Calculated properties

Calculations on C10H16N2O4 (P2_1/c) with r2SCAN + SOC yield a valence-band spin splitting Δv of 0.00 meV, a spin-splitting coefficient αVB of 0.00 eV Å, a spin-splitting energy ΔE (CB) of 0.00 meV and a k-linear conduction-band spin-splitting coefficient of 0.00 eV Å. Calculations on C12H12Cu2O4S4 (P21/c) with r2SCAN + SOC yield a valence-band spin splitting Δv of 0.00 meV, a spin-splitting coefficient αVB of 0.00 eV Å, a spin-splitting energy ΔE (CB) of 0.00 meV and a k-linear conduction-band spin-splitting coefficient of 0.00 eV Å.